Ti4WC5 in R-3m, (10-10) in-plane biaxial strain of +1% | DFT (PBE) | ε_⊥ (normal to the (10-10) plane): -0.521 %
Ti2CSi in R-3m, (10-10) in-plane biaxial strain of -0.75% | DFT (PBEsol) | ε_⊥ (normal to the (10-10) plane): 0.503 %
ordered Sc0.5Al0.5N in R3m, (10-10) in-plane biaxial strain of -0.75% | DFT (PBEsol) | ε_⊥ (normal to the (10-10) plane): 0.635 %
ordered Hf0.4Zr0.6C in R-3m, (10-10) in-plane biaxial strain of -0.5% | DFT (PBE) | ε_⊥ (normal to the (10-10) plane): 0.256 %